Calculated properties

crystal	system	functional	remark	result
β-Si3N4	arsenic diffusing interstitially, singly negative	HSE	-	migration energy barrier along the [0 0 1] direction 0.36 eV
ordered crystalline InGaZnO4	vanadium diffusing interstitially, doubly positive, unpaired electrons: 3	HSE	In r2SCAN a form with the displaced host atom further from the guest, or the host further rearranged, lies up to 0.3 eV below the lowest compact form; At the lowest form or the saddle a carrier is only weakly bound, and spreads over much of the supercell	migration energy barrier along the [0 1 0] direction 0.99 eV